Relaxed structures from a DFT study of Si on C's site near the interface of SiO2 on 4H-SiC(11-20)

They can include metastable forms and reference structures, such as a clean host or a free molecule. Learned potentials proposed many of the starting structures, and made any amorphous part.

A periodic cell (C79H4O57Si107, charge +2), relaxed in r2SCAN:
247
Lattice="10.6618 0 0 0 10.0772 0 0.455 0.5969 26.1351" pbc="T T T"
C 8.086 2.127 0.499
Si 2.786 0.176 0.564
C 2.807 2.095 0.555
C 4.535 7.092 0.634
Si 6.326 7.635 0.633
C 6.401 9.531 0.585
Si 8.102 0.229 0.681
Si 1.003 2.65 0.734
Si 6.315 2.739 0.735
Si 4.555 5.204 0.681
C 10.033 7.235 0.723
C 1.066 9.529 0.719
C 0.916 4.546 0.754
C 6.32 4.611 0.787
Si 9.904 5.366 0.752
Si 1.158 7.681 0.859
Si 5.429 0.167 2.124
Si 3.681 2.686 2.142
Si 9.003 2.743 2.101
C 3.657 9.629 2.134
Si 0.103 0.188 2.185
C 0.102 2.07 2.236
C 5.444 2.054 2.236
C 3.669 4.568 2.212
C 9.011 4.634 2.245
C 7.253 7.122 2.203
Si 3.704 7.726 2.212
Si 9.029 7.784 2.208
C 8.993 9.672 2.204
Si 1.895 5.177 2.255
Si 7.232 5.237 2.275
C 1.967 7.048 2.35
Si 2.785 0.181 3.665
Si 8.1 0.211 3.722
C 2.779 2.071 3.707
C 8.117 2.102 3.701
Si 4.564 5.217 3.743
C 4.596 7.114 3.749
Si 6.362 7.745 3.74
C 1.006 9.621 3.728
C 6.334 9.631 3.699
Si 0.996 2.694 3.759
Si 6.335 2.698 3.753
C 1.003 4.574 3.797
C 6.334 4.587 3.793
Si 9.894 5.225 3.777
C 9.9 7.126 3.766
Si 1.02 7.73 3.796
Si 3.673 2.713 5.242
C 3.678 9.62 5.197
Si 5.452 0.191 5.258
Si 10.746 0.179 5.257
C 0.111 2.066 5.302
C 5.453 2.078 5.309
Si 9.004 2.709 5.262
C 3.676 4.584 5.285
C 9.006 4.593 5.316
Si 1.898 5.212 5.313
Si 7.232 5.223 5.307
C 1.909 7.109 5.333
C 7.239 7.116 5.296
Si 3.685 7.724 5.28
Si 9.009 7.739 5.296
C 8.98 9.628 5.263
Si 2.663 0.269 6.603
Si 8.161 0.186 6.825
C 2.769 2.129 6.788
C 8.137 2.072 6.832
Si 0.99 2.714 6.832
Si 6.366 2.714 6.828
Si 4.583 5.167 6.814
Si 9.892 5.222 6.847
C 4.596 7.047 6.8
C 9.897 7.116 6.846
Si 6.358 7.719 6.842
C 0.945 9.621 6.798
C 6.367 9.618 6.808
C 1 4.581 6.853
C 6.365 4.583 6.856
Si 1.016 7.724 6.851
Si 5.728 0.284 8.427
C 5.515 2.126 8.409
C 10.8 2.076 8.407
Si 3.684 2.674 8.364
Si 9.019 2.7 8.387
C 3.691 4.564 8.396
C 9.023 4.585 8.397
Si 1.879 5.161 8.399
Si 7.248 5.212 8.398
C 1.868 7.036 8.4
C 7.25 7.109 8.387
Si 3.692 7.427 8.394
Si 9.029 7.733 8.392
Si 3.682 9.582 8.35
C 9.022 9.625 8.391
Si 10.796 10.266 8.383
C 8.147 2.066 9.945
Si 9.912 5.214 9.936
C 9.922 7.109 9.936
Si 6.384 7.715 9.936
C 2.787 2.098 9.961
Si 0.995 2.706 9.968
Si 6.381 2.715 9.971
C 1.025 4.572 9.965
C 6.388 4.58 9.958
Si 4.607 5.159 9.966
C 4.619 7.031 9.956
Si 1.038 7.707 9.952
C 1.001 9.613 9.954
C 6.417 9.618 9.983
Si 8.183 10.252 9.967
Si 2.698 0.266 10.201
C 5.466 2.073 11.507
C 10.787 2.076 11.544
Si 3.694 2.699 11.492
Si 9.015 2.699 11.491
C 3.709 4.56 11.501
C 9.049 4.582 11.48
Si 1.938 5.204 11.502
Si 7.274 5.214 11.495
C 1.94 7.101 11.482
C 7.294 7.108 11.47
Si 3.718 7.69 11.468
Si 9.067 7.729 11.492
C 9.035 9.617 11.501
Si 5.478 10.263 11.509
Si 10.782 10.263 11.543
C 3.709 9.595 11.557
C 4.665 7.038 12.94
C 2.758 2.029 12.962
C 8.103 2.045 13.027
C 6.396 4.57 13.049
Si 4.618 5.16 13.047
Si 9.967 5.231 13.004
C 9.972 7.114 13.032
Si 1.09 7.737 13.05
Si 6.405 7.734 12.993
C 6.327 9.628 13.036
Si 8.107 10.228 13.043
Si 1.035 2.73 13.101
Si 6.351 2.693 13.071
C 1.1 4.621 13.076
C 1.024 9.617 13.052
Si 2.784 10.234 13.097
Si 3.585 2.601 14.493
Si 8.992 2.736 14.479
C 9.058 4.611 14.508
Si 7.31 5.296 14.533
C 7.282 7.154 14.533
Si 3.881 7.667 14.452
C 9.008 9.553 14.515
C 5.381 2.034 14.622
C 10.739 2.034 14.624
C 3.745 4.497 14.624
Si 2.011 5.324 14.637
C 2.095 7.207 14.566
Si 9.04 7.695 14.57
C 3.742 9.516 14.576
Si 5.488 10.214 14.648
Si 10.715 10.217 14.565
H 8.522 9.929 15.424
H 2.886 2.075 15.681
O 4.784 7.24 15.774
O 5.489 2.692 15.911
O 0.979 5.044 15.856
O 6.459 4.99 15.89
O 9.728 6.919 15.883
O 6.233 9.445 15.886
O 0.601 9.472 15.902
O 3.096 9.452 15.886
O 8.459 2.334 15.986
O 0.345 2.428 16.022
Si 5.002 4.297 16.039
Si 10.035 5.306 15.96
Si 6.323 7.794 16.025
Si 1.797 8.386 16.023
Si 9.685 2.791 16.987
O 9.61 4.413 17.251
O 1.644 7.56 17.379
O 4.35 4.624 17.454
O 6.973 7.437 17.458
O 9.672 2.029 18.366
Si 7.176 8.098 18.947
Si 4.547 4.267 19.019
Si 1.725 7.766 18.987
O 8.612 8.86 18.977
O 5.856 9.022 19.13
O 3.305 8.014 19.217
O 3.98 2.8 19.276
O 6.12 4.3 19.358
O 0.631 8.902 19.365
O 3.722 10.413 19.609
Si 9.304 2.082 19.943
O 3.749 5.311 19.926
O 1.391 6.447 19.866
Si 4.41 9.001 19.852
Si 9.834 9.187 20.015
Si 3.287 1.721 20.232
O 1.694 1.962 20.232
O 7.752 2.418 20.165
O 7.206 7.066 20.177
O 9.685 0.634 20.497
O 10.159 3.188 20.743
Si 6.871 3.672 20.652
Si 2.459 5.678 20.824
Si 0.987 2.947 21.303
O 7.742 4.833 21.341
O 1.752 4.363 21.415
O 9.71 8.355 21.384
O 4.606 8.618 21.407
Si 7.175 6.314 21.61
O 5.784 3.233 21.741
O 3.692 1.767 21.793
O 3.01 6.593 22.046
O 5.653 6.32 22.174
Si 4.413 7.341 22.379
Si 4.978 2.192 22.65
O 1.001 2.266 22.785
O 8.102 6.967 22.766
Si 8.974 8.324 22.812
O 5.88 0.906 22.965
O 7.981 9.557 23.122
Si 7.176 0.649 23.889
O 8.058 2.016 23.909
O 4.423 7.882 23.9
O 4.521 2.89 24.026
O 10.025 3.772 24.024
O 10.125 8.265 23.958
Si 0.84 3.124 24.139
O 2.2 4.023 24.324
O 7.57 4.559 24.415
Si 8.626 3.302 24.706
Si 3.621 3.676 25.085
Si 3.949 8.36 25.347
O 7.439 7.43 25.45
Si 10.286 8.982 25.38
O 3.849 10 25.434
O 6.46 10.469 25.359
O 4.3 5.104 25.504
Si 7.755 5.804 25.467
O 0.955 9.96 25.504
O 9.141 10.122 25.508
O 0.736 2.454 25.62
H 5.993 2.881 25.718
O 9.363 5.66 25.655
O 2.462 7.75 25.686
H 1.896 5.538 26.016

A periodic cell (C79H4O57Si107, charge +2), relaxed in r2SCAN:
247
Lattice="10.6618 0 0 0 10.0772 0 0.455 0.5969 26.1351" pbc="T T T"
C 8.123 2.116 0.5
Si 2.82 0.164 0.574
C 2.842 2.082 0.564
C 4.569 7.081 0.638
Si 6.361 7.627 0.632
C 6.437 9.523 0.582
Si 8.14 0.219 0.677
Si 1.038 2.639 0.739
Si 6.353 2.731 0.735
Si 4.591 5.192 0.684
C 10.067 7.225 0.722
C 1.104 9.517 0.727
C 0.95 4.535 0.758
C 6.355 4.602 0.787
Si 9.938 5.357 0.754
Si 1.191 7.671 0.861
Si 5.473 0.158 2.12
Si 3.72 2.677 2.146
Si 9.037 2.736 2.104
Si 0.139 0.178 2.183
C 5.482 2.044 2.234
C 0.139 2.059 2.243
C 3.702 4.558 2.216
C 9.044 4.625 2.247
C 7.285 7.114 2.201
Si 3.738 7.711 2.216
Si 9.062 7.773 2.205
C 3.702 9.616 2.152
C 9.03 9.661 2.204
Si 1.928 5.167 2.26
Si 7.266 5.23 2.275
C 1.999 7.038 2.354
Si 2.814 0.176 3.664
Si 8.146 0.203 3.719
C 2.813 2.06 3.714
C 8.152 2.093 3.702
Si 4.596 5.206 3.748
Si 6.396 7.736 3.737
C 1.05 9.612 3.74
C 6.375 9.621 3.698
Si 1.028 2.689 3.767
Si 6.371 2.693 3.751
C 1.032 4.566 3.802
C 6.365 4.579 3.791
Si 9.923 5.217 3.78
C 4.624 7.105 3.755
C 9.929 7.118 3.767
Si 1.049 7.716 3.798
Si 0.128 0.178 5.25
Si 5.5 0.186 5.246
Si 3.711 2.707 5.245
C 3.715 9.609 5.237
C 0.141 2.059 5.308
C 5.483 2.073 5.301
Si 9.027 2.705 5.269
C 3.696 4.574 5.291
C 9.031 4.588 5.316
Si 1.919 5.201 5.322
Si 7.257 5.219 5.309
C 1.929 7.1 5.341
C 7.265 7.112 5.293
Si 3.709 7.702 5.285
Si 9.037 7.731 5.293
C 9.04 9.623 5.268
Si 2.681 0.284 6.572
Si 8.186 0.181 6.802
C 2.788 2.109 6.796
C 8.151 2.072 6.826
Si 6.384 2.718 6.828
Si 4.602 5.162 6.821
C 4.612 7.036 6.8
Si 6.376 7.72 6.829
C 1.001 9.613 6.848
C 6.428 9.619 6.777
Si 0.993 2.709 6.854
C 1.015 4.575 6.861
C 6.379 4.584 6.85
Si 9.902 5.218 6.855
C 9.909 7.115 6.851
Si 1.028 7.707 6.861
Si 5.721 0.282 8.331
Si 10.783 0.194 8.41
C 5.513 2.13 8.386
C 10.793 2.081 8.415
Si 3.686 2.68 8.395
Si 9.012 2.704 8.389
C 3.687 4.568 8.395
C 9.019 4.589 8.397
Si 1.875 5.165 8.417
Si 7.245 5.216 8.398
C 1.864 7.04 8.411
C 7.245 7.112 8.383
Si 3.686 7.428 8.365
Si 9.024 7.737 8.392
Si 3.688 9.582 8.425
C 9.016 9.629 8.384
C 8.127 2.074 9.94
Si 9.893 5.226 9.943
C 9.899 7.118 9.94
Si 6.362 7.723 9.922
C 6.366 9.623 9.95
Si 8.15 10.261 9.947
C 2.753 2.128 9.959
Si 0.978 2.725 9.986
Si 6.36 2.716 9.962
C 1 4.589 9.972
C 6.368 4.586 9.951
Si 4.587 5.169 9.97
C 4.598 7.047 9.952
Si 1.01 7.727 9.959
C 0.923 9.63 9.999
Si 2.626 0.277 10.153
C 5.431 2.087 11.493
C 10.752 2.09 11.547
Si 3.655 2.714 11.488
Si 8.984 2.711 11.496
C 3.68 4.577 11.502
C 9.017 4.595 11.48
Si 1.909 5.222 11.509
Si 7.243 5.223 11.495
C 1.91 7.116 11.486
C 7.259 7.118 11.465
Si 3.683 7.712 11.462
Si 9.03 7.743 11.49
C 3.663 9.612 11.549
C 8.965 9.629 11.507
Si 5.429 10.277 11.483
Si 10.722 10.273 11.54
C 4.628 7.054 12.936
C 2.718 2.049 12.958
C 8.062 2.061 13.026
C 6.358 4.585 13.045
Si 4.581 5.178 13.048
Si 9.931 5.246 13.006
C 9.934 7.129 13.031
Si 1.053 7.755 13.05
Si 6.365 7.751 12.986
C 6.272 9.645 13.023
Si 8.053 10.244 13.04
Si 0.995 2.744 13.105
Si 6.312 2.706 13.062
C 1.063 4.636 13.079
C 0.971 9.634 13.055
Si 2.737 10.254 13.077
Si 3.84 7.685 14.447
Si 3.543 2.62 14.49
Si 8.951 2.749 14.483
C 9.019 4.625 14.508
Si 7.272 5.312 14.53
C 7.241 7.171 14.526
C 8.959 9.571 14.514
C 10.699 2.049 14.626
C 5.339 2.051 14.608
C 3.707 4.516 14.625
Si 1.971 5.34 14.64
C 2.054 7.221 14.565
Si 9 7.713 14.567
C 3.686 9.536 14.566
Si 5.436 10.233 14.63
Si 10.671 10.231 14.568
H 8.473 9.942 15.425
H 2.85 2.095 15.681
O 4.742 7.263 15.771
O 5.454 2.705 15.9
O 6.42 5.009 15.887
O 0.939 5.062 15.858
O 9.686 6.935 15.881
O 0.546 9.474 15.906
O 3.036 9.481 15.868
O 6.181 9.466 15.871
O 8.425 2.349 15.994
O 0.311 2.446 16.023
Si 4.966 4.309 16.036
Si 9.994 5.322 15.961
Si 6.283 7.817 16.017
Si 1.752 8.398 16.02
Si 9.655 2.809 16.989
O 9.572 4.43 17.253
O 6.947 7.468 17.447
O 1.628 7.57 17.378
O 4.327 4.625 17.46
O 9.667 2.046 18.369
Si 7.172 8.116 18.94
Si 4.543 4.263 19.021
Si 1.729 7.771 18.985
O 8.617 8.863 18.968
O 5.857 9.045 19.139
O 3.316 8.003 19.204
O 4.011 2.781 19.276
O 6.116 4.316 19.358
O 0.642 8.915 19.365
O 3.69 10.401 19.614
Si 4.406 9.002 19.85
Si 9.301 2.087 19.945
O 3.731 5.287 19.936
O 1.392 6.46 19.874
Si 9.839 9.19 20.008
Si 3.294 1.721 20.235
O 1.706 1.992 20.234
O 7.747 2.425 20.161
O 7.206 7.078 20.167
O 9.681 0.636 20.493
Si 6.872 3.683 20.647
O 10.155 3.183 20.759
Si 2.452 5.682 20.835
Si 0.986 2.956 21.312
O 7.752 4.843 21.327
O 1.727 4.383 21.44
O 9.724 8.355 21.377
O 4.602 8.62 21.406
Si 7.185 6.324 21.599
O 5.794 3.246 21.746
O 3.713 1.762 21.794
O 3.018 6.594 22.053
O 5.664 6.324 22.164
Si 4.423 7.341 22.378
Si 5.001 2.189 22.647
O 1.022 2.258 22.788
O 8.115 6.969 22.757
Si 8.997 8.321 22.808
O 5.913 0.908 22.957
O 8.008 9.556 23.124
Si 7.205 0.65 23.886
O 8.093 2.013 23.907
O 4.449 7.878 23.901
O 4.55 2.87 24.034
O 10.062 3.768 24.034
O 10.151 8.257 23.953
Si 0.873 3.113 24.145
O 2.234 4.009 24.332
O 7.605 4.552 24.415
Si 8.66 3.296 24.707
Si 3.656 3.663 25.091
O 7.47 7.421 25.447
Si 3.983 8.347 25.352
Si 10.324 8.973 25.376
O 6.493 10.472 25.358
O 4.334 5.091 25.509
Si 7.788 5.796 25.467
O 0.998 9.942 25.504
O 3.891 9.988 25.45
O 9.181 10.115 25.506
O 0.772 2.441 25.627
H 6.032 2.873 25.718
O 9.395 5.653 25.657
O 2.497 7.736 25.691
H 1.932 5.526 26.021

A periodic cell (C79H4O57Si107, charge +3, net moment 1 μB), relaxed in r2SCAN:
247
Lattice="10.6618 0 0 0 10.0772 0 0.455 0.5969 26.1351" pbc="T T T"
Si 2.846 0.202 0.55
C 8.109 2.128 0.495
C 2.835 2.106 0.55
C 4.556 7.095 0.625
Si 6.351 7.635 0.63
C 6.439 9.528 0.573
Si 8.128 0.238 0.681
Si 1.028 2.641 0.722
Si 6.336 2.741 0.727
C 0.934 4.542 0.75
Si 4.579 5.204 0.674
C 10.043 7.229 0.726
C 1.083 9.577 0.675
C 6.342 4.612 0.778
Si 9.914 5.341 0.758
Si 1.16 7.605 0.856
Si 5.464 0.167 2.116
Si 3.708 2.69 2.145
Si 9.018 2.732 2.1
C 3.684 9.631 2.121
Si 0.105 0.166 2.23
C 0.132 2.05 2.224
C 5.469 2.055 2.227
C 3.691 4.576 2.205
C 9.031 4.623 2.246
C 7.269 7.115 2.2
Si 3.737 7.731 2.206
Si 9.032 7.776 2.226
C 9.012 9.662 2.206
Si 1.915 5.166 2.255
Si 7.247 5.23 2.274
C 1.989 7.065 2.35
Si 2.815 0.182 3.658
Si 8.123 0.208 3.732
C 2.803 2.071 3.701
C 8.139 2.097 3.697
Si 4.583 5.218 3.746
C 4.611 7.116 3.745
Si 6.38 7.742 3.741
C 1.037 9.616 3.735
C 6.36 9.627 3.693
Si 1.024 2.687 3.763
Si 6.356 2.697 3.75
C 1.02 4.574 3.792
C 6.352 4.584 3.788
Si 9.91 5.218 3.784
C 9.918 7.121 3.766
Si 1.034 7.727 3.811
Si 5.476 0.189 5.244
Si 3.693 2.716 5.244
C 3.698 9.622 5.191
Si 0.117 0.182 5.268
C 0.131 2.067 5.299
C 5.47 2.076 5.297
Si 9.02 2.707 5.267
C 3.689 4.585 5.28
C 9.02 4.591 5.316
Si 1.913 5.209 5.322
Si 7.245 5.219 5.31
C 1.922 7.107 5.336
C 7.254 7.114 5.293
Si 3.701 7.721 5.282
Si 9.024 7.736 5.301
C 9.019 9.627 5.266
Si 2.709 0.282 6.586
Si 8.176 0.183 6.814
C 2.782 2.131 6.782
C 8.143 2.071 6.827
Si 0.998 2.715 6.843
Si 6.373 2.712 6.823
Si 4.592 5.166 6.818
C 4.605 7.04 6.797
C 9.906 7.119 6.85
Si 6.367 7.716 6.835
C 0.987 9.623 6.828
C 6.396 9.617 6.789
C 1.009 4.584 6.856
C 6.37 4.58 6.852
Si 9.899 5.222 6.855
Si 1.028 7.723 6.861
Si 10.797 0.194 8.404
Si 5.735 0.276 8.363
C 5.501 2.112 8.392
C 10.797 2.083 8.41
Si 3.669 2.676 8.382
Si 9.017 2.702 8.387
C 3.688 4.569 8.396
C 9.018 4.588 8.398
Si 1.88 5.171 8.411
Si 7.244 5.212 8.398
C 1.871 7.052 8.409
C 7.245 7.11 8.387
Si 3.707 7.431 8.382
Si 9.024 7.736 8.395
Si 3.65 9.585 8.4
C 9.017 9.629 8.388
C 8.129 2.068 9.942
Si 9.9 5.223 9.94
C 9.907 7.117 9.941
Si 6.366 7.712 9.932
C 2.762 2.124 9.963
Si 0.984 2.72 9.98
Si 6.361 2.709 9.964
C 1.008 4.588 9.97
C 6.37 4.576 9.954
Si 4.59 5.165 9.97
C 4.605 7.036 9.963
Si 1.021 7.73 9.959
C 0.948 9.631 9.99
C 6.364 9.616 9.962
Si 8.159 10.256 9.954
Si 2.672 0.266 10.181
C 5.431 2.077 11.501
C 10.759 2.088 11.549
Si 3.655 2.712 11.484
Si 8.992 2.707 11.494
C 3.688 4.574 11.507
C 9.027 4.589 11.483
Si 1.917 5.222 11.505
Si 7.255 5.216 11.49
C 1.92 7.115 11.489
C 7.271 7.11 11.472
Si 3.693 7.713 11.472
Si 9.043 7.737 11.493
C 8.986 9.624 11.507
Si 5.433 10.264 11.505
Si 10.744 10.268 11.538
C 3.67 9.612 11.588
C 4.641 7.055 12.949
C 2.729 2.045 12.963
C 8.062 2.051 13.038
Si 6.322 2.705 13.033
Si 4.592 5.179 13.042
Si 9.944 5.243 13.007
C 9.948 7.125 13.036
Si 6.382 7.738 12.994
Si 1.064 7.758 13.05
C 6.299 9.633 13.034
Si 8.075 10.231 13.044
Si 0.999 2.743 13.104
C 1.077 4.637 13.08
C 6.365 4.573 13.051
C 0.986 9.634 13.06
Si 2.751 10.247 13.102
Si 3.526 2.636 14.482
Si 8.965 2.745 14.487
C 9.036 4.62 14.512
Si 7.294 5.298 14.532
C 7.258 7.154 14.536
Si 3.866 7.68 14.467
C 8.979 9.563 14.521
C 10.71 2.048 14.622
C 3.721 4.514 14.627
Si 1.98 5.347 14.637
C 2.077 7.235 14.571
Si 9.018 7.705 14.573
C 3.7 9.557 14.605
Si 5.488 10.195 14.648
Si 10.686 10.23 14.568
C 5.352 2.027 14.662
H 8.492 9.936 15.431
H 2.873 2.098 15.691
O 4.767 7.241 15.784
O 5.492 2.688 15.885
O 6.44 4.968 15.888
O 0.958 5.069 15.86
O 9.705 6.932 15.887
O 6.218 9.439 15.895
O 0.581 9.496 15.91
O 3.088 9.457 15.91
O 8.435 2.346 15.997
O 0.324 2.45 16.018
Si 4.965 4.327 16.035
Si 10.011 5.32 15.968
Si 6.312 7.788 16.035
Si 1.77 8.406 16.035
Si 9.669 2.803 16.991
O 9.59 4.425 17.258
O 1.629 7.569 17.382
O 4.326 4.602 17.458
O 6.967 7.429 17.463
O 9.674 2.034 18.367
Si 7.179 8.102 18.948
Si 4.544 4.255 19.027
Si 1.728 7.768 18.99
O 8.62 8.854 18.972
O 5.858 9.028 19.124
O 3.315 7.993 19.209
O 4.014 2.772 19.274
O 6.118 4.319 19.355
O 0.644 8.915 19.37
O 3.696 10.393 19.608
Si 4.41 8.992 19.843
Si 9.3 2.082 19.941
O 3.729 5.284 19.931
O 1.386 6.454 19.875
Si 9.841 9.189 20.009
Si 3.29 1.711 20.227
O 1.702 1.983 20.222
O 7.746 2.423 20.154
O 7.208 7.079 20.186
O 9.676 0.633 20.498
Si 6.874 3.68 20.643
O 10.153 3.182 20.752
Si 2.449 5.677 20.83
Si 0.985 2.951 21.298
O 7.751 4.835 21.336
O 1.73 4.375 21.436
O 9.727 8.355 21.382
O 4.615 8.611 21.399
Si 7.184 6.315 21.61
O 5.787 3.243 21.735
O 3.7 1.758 21.789
O 3.017 6.588 22.049
O 5.664 6.314 22.181
Si 4.422 7.334 22.368
Si 4.989 2.191 22.634
O 1.014 2.26 22.781
O 8.115 6.966 22.77
Si 8.989 8.321 22.802
O 5.898 0.907 22.948
O 8.011 9.557 23.139
Si 7.189 0.656 23.874
O 8.081 2.016 23.903
O 4.434 7.88 23.892
O 4.537 2.877 24.021
O 10.052 3.779 24.035
O 10.149 8.259 23.957
Si 0.865 3.127 24.126
O 2.22 4.03 24.324
O 7.595 4.56 24.41
Si 8.647 3.302 24.697
Si 3.647 3.684 25.07
Si 3.982 8.361 25.337
O 6.486 10.468 25.349
O 7.472 7.437 25.447
Si 10.266 8.942 25.389
O 3.863 10.001 25.421
O 4.321 5.111 25.495
Si 7.775 5.806 25.458
O 9.227 10.163 25.512
O 0.775 2.435 25.604
O 9.386 5.674 25.648
O 1.01 9.926 25.551
H 6.018 2.882 25.707
O 2.475 7.768 25.676
H 1.911 5.523 26.005

A periodic cell (C79H4O57Si107, charge +4), relaxed in r2SCAN:
247
Lattice="10.6618 0 0 0 10.0772 0 0.455 0.5969 26.1351" pbc="T T T"
C 8.115 2.121 0.493
Si 2.822 0.179 0.553
C 2.838 2.092 0.553
C 4.562 7.089 0.63
Si 6.357 7.624 0.619
C 6.426 9.528 0.56
Si 8.143 0.231 0.669
Si 1.032 2.643 0.72
Si 6.345 2.739 0.721
C 0.943 4.541 0.75
Si 4.584 5.199 0.668
Si 9.928 5.355 0.743
C 10.059 7.228 0.72
C 1.094 9.533 0.706
C 6.348 4.608 0.774
Si 1.18 7.659 0.854
Si 5.469 0.169 2.111
Si 3.711 2.686 2.133
Si 9.027 2.737 2.096
C 3.695 9.623 2.137
Si 0.127 0.178 2.183
C 0.135 2.062 2.233
C 5.476 2.054 2.226
C 3.695 4.569 2.208
C 9.037 4.627 2.241
Si 1.918 5.171 2.249
C 7.277 7.119 2.196
Si 3.737 7.719 2.205
Si 9.051 7.774 2.205
C 9.021 9.664 2.202
Si 7.255 5.232 2.262
C 1.994 7.051 2.351
Si 2.811 0.186 3.649
Si 8.139 0.21 3.717
C 2.807 2.069 3.707
C 8.146 2.098 3.698
Si 6.362 2.7 3.743
Si 4.588 5.214 3.739
C 4.618 7.111 3.749
Si 6.389 7.739 3.733
C 1.04 9.618 3.736
C 6.369 9.626 3.692
Si 1.02 2.694 3.758
C 1.025 4.573 3.796
C 6.359 4.585 3.785
Si 9.914 5.22 3.775
C 9.922 7.122 3.764
Si 1.041 7.721 3.798
Si 5.491 0.194 5.237
Si 3.702 2.717 5.237
C 3.708 9.616 5.216
Si 0.124 0.187 5.252
C 0.134 2.065 5.306
C 5.477 2.079 5.296
Si 9.018 2.712 5.265
C 3.691 4.582 5.286
C 9.024 4.592 5.315
Si 1.913 5.207 5.317
Si 7.248 5.224 5.303
C 1.924 7.105 5.339
C 7.258 7.117 5.292
Si 3.704 7.71 5.277
Si 9.03 7.733 5.294
C 9.026 9.625 5.271
Si 2.691 0.291 6.559
Si 8.181 0.189 6.812
C 2.785 2.119 6.79
C 8.145 2.075 6.829
Si 0.988 2.715 6.849
Si 6.375 2.725 6.82
Si 4.593 5.169 6.816
C 4.606 7.043 6.799
Si 6.37 7.72 6.831
C 0.999 9.618 6.849
C 6.403 9.621 6.783
C 1.01 4.58 6.859
C 6.373 4.588 6.85
Si 9.896 5.223 6.853
C 9.905 7.119 6.851
Si 1.026 7.712 6.859
Si 5.728 0.296 8.345
Si 10.788 0.199 8.411
C 5.507 2.131 8.389
C 10.79 2.085 8.415
Si 3.675 2.687 8.387
Si 9.01 2.709 8.389
C 3.684 4.572 8.397
C 9.016 4.592 8.4
Si 1.871 5.17 8.414
Si 7.242 5.22 8.396
C 1.861 7.044 8.414
C 7.243 7.116 8.386
Si 3.686 7.429 8.371
Si 9.023 7.739 8.395
Si 3.668 9.586 8.41
C 9.014 9.632 8.389
C 8.124 2.076 9.944
Si 9.893 5.229 9.943
C 9.901 7.12 9.943
Si 6.362 7.721 9.927
C 2.755 2.126 9.963
Si 0.974 2.727 9.982
Si 6.358 2.723 9.963
C 1.002 4.59 9.974
C 6.366 4.588 9.955
Si 4.585 5.173 9.97
C 4.597 7.05 9.959
Si 1.014 7.728 9.963
C 0.941 9.632 9.994
C 6.356 9.624 9.954
Si 8.152 10.265 9.951
Si 2.648 0.277 10.178
C 5.429 2.085 11.499
Si 3.654 2.719 11.487
Si 8.983 2.716 11.496
C 3.683 4.58 11.507
C 9.02 4.596 11.486
Si 1.911 5.225 11.51
Si 7.249 5.225 11.493
C 1.914 7.119 11.492
C 7.264 7.118 11.47
Si 3.686 7.714 11.472
Si 9.037 7.742 11.495
C 8.976 9.63 11.507
Si 5.432 10.274 11.498
Si 10.732 10.276 11.546
C 10.751 2.092 11.552
C 3.668 9.614 11.57
C 4.635 7.06 12.948
C 2.723 2.05 12.964
C 8.06 2.056 13.043
Si 6.316 2.711 13.04
Si 4.588 5.18 13.05
Si 9.938 5.249 13.013
C 9.94 7.132 13.038
Si 6.379 7.744 12.996
C 6.289 9.64 13.03
Si 8.069 10.24 13.049
Si 0.993 2.751 13.103
C 1.071 4.641 13.083
C 6.362 4.579 13.052
Si 1.058 7.759 13.055
C 0.979 9.638 13.061
Si 2.742 10.254 13.093
Si 3.526 2.635 14.49
Si 8.957 2.755 14.496
C 9.031 4.627 14.516
Si 7.288 5.305 14.538
C 7.251 7.163 14.538
Si 3.863 7.674 14.472
C 8.97 9.571 14.524
C 10.708 2.052 14.63
C 3.717 4.516 14.63
Si 1.979 5.346 14.644
C 2.071 7.239 14.574
Si 9.013 7.71 14.58
C 3.691 9.554 14.598
Si 5.484 10.206 14.649
Si 10.682 10.233 14.576
C 5.344 2.034 14.66
H 8.487 9.946 15.436
H 2.864 2.096 15.695
O 4.76 7.251 15.789
O 5.494 2.696 15.885
O 6.432 4.981 15.889
O 0.954 5.073 15.863
O 9.704 6.938 15.888
O 6.209 9.446 15.891
O 0.572 9.496 15.914
O 3.069 9.481 15.884
O 8.438 2.348 16.002
O 0.321 2.455 16.012
Si 4.964 4.324 16.05
Si 10.007 5.326 15.978
Si 6.306 7.795 16.046
Si 1.761 8.408 16.046
Si 9.668 2.806 17.005
O 9.587 4.427 17.261
O 1.637 7.568 17.386
O 4.317 4.606 17.464
O 6.969 7.431 17.462
O 9.692 2.029 18.37
Si 4.54 4.251 19.037
Si 1.731 7.764 19.003
Si 7.18 8.099 18.957
O 8.622 8.849 18.967
O 5.859 9.023 19.122
O 3.318 7.992 19.208
O 4.005 2.77 19.272
O 6.117 4.31 19.348
O 0.642 8.908 19.367
O 3.702 10.391 19.611
Si 4.413 8.989 19.849
Si 9.305 2.073 19.948
O 3.731 5.282 19.942
O 1.389 6.448 19.88
Si 9.84 9.179 20.012
O 7.75 2.417 20.137
Si 3.288 1.706 20.231
O 1.7 1.975 20.224
O 7.21 7.071 20.188
O 9.675 0.623 20.5
Si 6.877 3.671 20.635
O 10.153 3.173 20.76
Si 2.449 5.671 20.842
Si 0.987 2.942 21.305
O 7.752 4.824 21.331
O 1.732 4.366 21.443
O 9.719 8.339 21.378
O 4.62 8.602 21.402
Si 7.185 6.303 21.612
O 5.794 3.224 21.727
O 3.697 1.757 21.793
O 3.018 6.584 22.058
O 5.665 6.301 22.18
Si 4.426 7.326 22.372
Si 4.991 2.183 22.633
O 1.017 2.245 22.785
O 8.116 6.948 22.775
Si 8.992 8.303 22.804
O 5.895 0.896 22.955
O 8.003 9.537 23.138
Si 7.194 0.644 23.863
O 8.086 2.002 23.904
O 4.451 7.874 23.896
O 4.553 2.876 24.023
O 10.056 3.77 24.028
O 10.15 8.248 23.953
Si 0.867 3.11 24.129
O 2.223 4.012 24.329
O 7.594 4.547 24.407
Si 8.653 3.295 24.684
Si 3.652 3.672 25.068
Si 3.978 8.352 25.334
Si 7.782 5.799 25.444
O 7.468 7.426 25.439
Si 10.308 8.959 25.37
O 3.886 9.994 25.437
O 6.492 10.492 25.36
O 4.324 5.099 25.5
O 0.997 9.94 25.515
O 9.196 10.126 25.51
O 0.765 2.438 25.617
O 9.388 5.66 25.647
H 6.026 2.87 25.706
O 2.488 7.748 25.685
H 1.924 5.53 26.01
